Simulation summary

[OFR2] Rh₄Ti₂SiGe (Cmmm, #65): heat of formation = -0.84 eV atom⁻¹
[GGA-PBEsol] Al₂In₃P₂As₃ (Imm2, #44) (remark: without LO-TO splitting): ω_max(Γ) = 390 cm-1
[GAM] Rb4HgP2 (R-3m) (remark: without LO-TO splitting): ω_max(Γ) = 306 cm-1
[r2SCAN+SOC] Al₂ZrSr₂BaO₉ (P3̄m1, #164), under biaxial strain of +0.5% in the (0001) plane: density of electronic states g(E) within roughly 0.4 eV on either side of the Fermi level = 0.619 states/eV per atom, ΔE vs. the undeformed cell = 0.595 meV per atom, average in-plane stress (tensile positive) = 1.520 GPa
[HSE] Ta2Nb2CN (P3m1), -2% biaxial strain in the (0001) plane: volume = 13.2 Å³ per atom
[SevenNet-0 (machine-learned potential)] Zn₃Be₂SSe₄ (R3m, #160), pressure: 2 GPa: volume = 19.9 Å³ per atom
[r2SCAN-L] CoIrGe2 (Pmn21): volume = 14.8 Å³ per atom
[LDA (VWN)] TiPdGe (P-62m): density of electronic states g(E) within roughly 0.2 eV on either side of the Fermi level = 0.558 states/eV per atom
[PBEsol+D3] Zn₂AgAu₂Sr (P3̄m1, #164): heat of formation = -0.44 eV atom⁻¹
[r²SCAN] KHS (potassium hydrosulfide) (R3m, #160): low-frequency dielectric constant = 5.6
[r²SCAN] K₂CsBr₃ (P3̄m1, #164): directional harmonic mean hole mass ⟨1/m_h*⟩⁻¹ = 1.609 mₑ
[GGA-PBEsol] Hg₂Cd₂MgTe₅ (Imm2, #44) (remark: without LO-TO splitting): ω_max(Γ) = 262 cm-1
[PBEsol+DMFT] PtRh₂Hf (P4/mmm, #123): largest screened d-shell local moment in the paramagnetic phase = 0.089 μB, largest instantaneous d-shell magnetic moment = 1.236 μB, quasiparticle mass enhancement 1/Z = 1.115
[LDA] IrBaGeO₆ (P312, #149) (remark: not the ground state; doubtful): heat of formation = -1.99 eV atom⁻¹
[r²SCAN] ZrTa2W (P4/mmm): ρ_ph(300 K) in the ab plane = 33.10 μΩ cm, ρ_c (phonon-limited, 300 K) = 58.91 μΩ cm, dimensionless electron–phonon coupling λ_el-ph = 1.511, mean free path l_e of conduction electrons at room temperature = 2.078 nm
[HSE] Li₂SiF₆ (lithium hexafluorosilicate) (P3̄1m, #162): calculated minimum direct energy gap = 11.26 eV
[PET-OMAD-S (machine-learned potential)] InAg₄La (Cmmm, #65): volume = 21.2 Å³ per atom
[MS-B86bl] AlPtTiLi (F4̄3m, #216): heat of formation = -0.89 eV atom⁻¹
[GGA-PBEsol] ordered In₀.₇₅Ga₀.₂₅Sb (R3m, #160): density of electronic states g(E) within roughly 0.2 eV on either side of the Fermi level = 0.044 states/eV per atom, G_VRH = 21.98 GPa, isotropic Young's modulus in the Voigt–Reuss–Hill (VRH) scheme = 56.61 GPa, second-order elastic constant C11 = 76.73 GPa, second-order elastic constant C12 = 29.74 GPa, second-order elastic constant C13 = 25.51 GPa
[r²SCAN] CuNa₄CsO₂Se (P4/mmm, #123): ρ = 3.140 g cm⁻³, mean nearest-neighbour distance = 2.363 Å, a-axis length = 4.801 Å, length of lattice vector c = 9.163 Å, average nearest-neighbor distance at the 2-coordinate Cs site = 2.805 Å
[r2SCAN+SOC] InAu₅ (R32, #155): density of electronic states g(E) within roughly 0.2 eV on either side of the Fermi level = 0.297 states/eV per atom
[MACE-MPA-0 (machine-learned potential)] MnLaSbO₆ (P312, #149): G_VRH = 54.90 GPa, isotropic Young's modulus in the Voigt–Reuss–Hill (VRH) scheme = 145.0 GPa, second-order elastic constant C11 = 238.0 GPa, second-order elastic constant C12 = 111.5 GPa, second-order elastic constant C13 = 91.83 GPa, second-order elastic constant C33 = 169.6 GPa
[GGA-PBEsol] InPd (P6₃/mmc, #194): volume = 19.8 Å³ per atom
[HSE] W₃Ti₂Ta (Amm2, #38) (remark: without LO-TO splitting): ω_max(Γ) = 271 cm-1